DFT results

CoSi (P213), free-standing 3.07 nm thick (100) film, 56 atomic layers, both faces Co/Si-terminated and cut 1.32 Å above the next Co/Si layer by PBEsol on rescaled r2SCAN geometries (remark: functionals differ widely on its moments) → maximum magnetic moment per atomic site 0.21 μ_B, lowest site magnetic moment (largest moment taken as positive) -0.06 μ_B, signed sum of atomic magnetic moments in the 56-atom cell 0.34 μ_B
FeNi (P4/mmm, tetragonal), brittle cleavage parallel to the (001) crystallographic plane, L10 structure, cut between atomic planes 1.77 Å apart, with Ni outermost on one side and Fe on the other by GGA-PBEsol → maximum local magnetic moment at a rigid opening of 0.15 Å 2.58 μ_B, maximum local magnetic moment at a rigid opening of 0.3 Å 2.63 μ_B, maximum local magnetic moment at a rigid opening of 0.45 Å 2.67 μ_B, maximum local magnetic moment at a rigid opening of 0.6 Å 2.70 μ_B, maximum local magnetic moment at a rigid opening of 0.8 Å 2.74 μ_B, maximum local magnetic moment at a rigid opening of 1.05 Å 2.76 μ_B
Ta (Im-3m), free-standing 1.54 nm diameter [110] nanowire, 48 atoms per repeat by r2SCAN meta-GGA (remark: magnetic here, unlike the bulk, perhaps spuriously; functionals differ widely on its moments) → maximum magnetic moment per atomic site 0.49 μ_B, lowest site magnetic moment (largest moment taken as positive) -0.49 μ_B, signed sum of atomic magnetic moments in the 48-atom cell 0.00 μ_B
molybdenum (Im-3m, cubic), (100) cleavage with Te replacing Mo atoms at the fracture plane, 2.52 Te per nm² or 1 per 4 primitive cells of the plane, neutral cell, cut between atomic planes 1.58 Å apart by r2SCAN meta-GGA (remark: r2SCAN probably overstates the clean faces' magnetism) → maximum local magnetic moment at a rigid opening of 2.2 Å 0.57 μ_B, max. atomic magnetic moment (rigid cleavage, fully separated) 0.58 μ_B
zirconium trialuminide (I4/mmm, tetragonal), suspended 0.47 nm diameter [100]-oriented nanowire, D023 structure, 4 atoms per repeat, as Al3Zr by PBEsol on rescaled r2SCAN geometries (remark: functionals differ widely on its moments) → maximum magnetic moment per atomic site 0.00 μ_B
niobium monoarsenide (I41md, tetragonal), freestanding 0.68 nm (112) film, 6 atomic layers, unlike faces with the top one Nb-terminated, with 3.2 Cl atoms/nm² adsorbed in an ordered layer on the top face by RPBE on rescaled r2SCAN geometries (remark: functionals differ widely on its moments) → maximum magnetic moment per atomic site 0.62 μ_B, lowest site magnetic moment (largest moment taken as positive) -0.02 μ_B, signed sum of atomic magnetic moments in the 13-atom cell 2.03 μ_B
Nb3Al (Pm-3n), free-standing 0.72 nm thick (100) film, 5 atomic layers, both faces Al/Nb-terminated by PBEsol on rescaled r2SCAN geometries (remark: functionals differ widely on its moments) → maximum magnetic moment per atomic site 0.00 μ_B
tantalum monoarsenide (I41md, tetragonal), freestanding 4.1 nm (001) film, 28 atomic layers, unlike faces with the top one Ta-terminated by PBEsol on rescaled r2SCAN geometries (remark: the relaxation wasn't fully converged) → maximum magnetic moment per atomic site 0.51 μ_B, lowest site magnetic moment (largest moment taken as positive) 0.00 μ_B, signed sum of atomic magnetic moments in the 28-atom cell 0.54 μ_B
aluminium nitride (P63mc, hexagonal), (10-10) cleavage with C replacing Al atoms at the fracture plane, wurtzite structure, 1.62 C per nm² or 1 per 4 primitive cells of the plane, neutral cell, cut between atomic planes 1.79 Å apart, with Al and N outermost on both sides by r2SCAN meta-GGA → maximum local magnetic moment at a rigid opening of 0.25 Å 0.52 μ_B, maximum local magnetic moment at a rigid opening of 0.41 Å 0.54 μ_B, maximum local magnetic moment at a rigid opening of 0.45 Å 0.54 μ_B, maximum local magnetic moment at a rigid opening of 0.65 Å 0.45 μ_B, maximum local magnetic moment at a rigid opening of 0.9 Å 0.40 μ_B, maximum local magnetic moment at a rigid opening of 1.4 Å 0.40 μ_B
ditantalum silicide (I4/mcm, tetragonal), suspended 0.64 nm diameter [001]-oriented nanowire, 10 atoms per repeat, as Ta6Si4 by PBEsol on rescaled r2SCAN geometries (remark: functionals differ widely on its moments) → maximum magnetic moment per atomic site 0.05 μ_B, lowest site magnetic moment (largest moment taken as positive) -0.05 μ_B, signed sum of atomic magnetic moments in the 10-atom cell 0.00 μ_B